Crystal; Space group; Theory; Density of electronic states g(E) within roughly 0.4 eV on either side of the Fermi level [states/eV per atom]
Ta-Nb-Pd compound Ta5Nb6Pd; Immm; r2SCAN; 0.981